Simulation summary

Formula & Space group & Theory & Result \\
\hline
TiW2NbC4 & No. 25 & DFT (r2SCAN) & density 11.00 g/cm³; mean distance to the nearest neighbour 2.172 Å; lattice constant a 3.097 Å; lattice constant b 4.369 Å; lattice constant c 6.206 Å; mean distance from the W site to its 6 nearest neighbours 2.185 Å \\
IrPtAl2 & No. 123 & DFT (r2SCAN) & density 13.17 g/cm³; mean distance to the nearest neighbour 2.645 Å; lattice constant a 4.027 Å; lattice constant c 3.429 Å; mean distance from the Ir site to its 8 nearest neighbours 2.645 Å \\
Ti2CoAl8 & No. 123 & DFT (r2SCAN) & density 3.673 g/cm³; mean distance to the nearest neighbour 2.612 Å; lattice constant a 4.007 Å; lattice constant c 10.43 Å; mean distance from the Ti site to its 12 nearest neighbours 2.812 Å \\
Nb4S3Se5 & No. 156 & r2SCAN+D3(BJ) & density 5.609 g/cm³; mean distance to the nearest neighbour 2.534 Å; lattice constant a 3.413 Å; lattice constant c 25.33 Å; mean distance from the Nb site to its 6 nearest neighbours 2.551 Å \\
RuGe2 & No. 140 & DFT (r2SCAN) & density 8.791 g/cm³; mean distance to the nearest neighbour 2.542 Å; lattice constant a 5.797 Å; lattice constant c 5.538 Å; mean distance from the Ge site to its 15 nearest neighbours 2.992 Å \\
CoPdPt2Ni4Ge2Si2 & No. 107 & DFT (r2SCAN) & density 10.83 g/cm³; mean distance to the nearest neighbour 2.320 Å; lattice constant a 4.991 Å; lattice constant c 12.21 Å; mean distance from Pd to its 13 nearest neighbours 2.803 Å; mean distance from Co to its 13 nearest neighbours 2.793 Å \\
WMoGe4 & No. 12 & DFT (r2SCAN) & density 10.49 g/cm³; mean distance to the nearest neighbour 2.667 Å; lattice constant a 8.834 Å; lattice constant b 3.321 Å; lattice constant c 6.642 Å; β of the conventional cell 112.1 ° \\
Sc2RuMg2 & No. 139 & DFT (r2SCAN) & density 3.855 g/cm³; mean distance to the nearest neighbour 2.887 Å; lattice constant a 3.242 Å; lattice constant c 19.63 Å; mean distance from the Mg site to its 14 nearest neighbours 3.341 Å \\